cubic HfO₂
functional: LDA
remark: doubtful: it includes the strain energy of another functional's geometry
energy relative to the P21/c structure: 56.54 meV/atom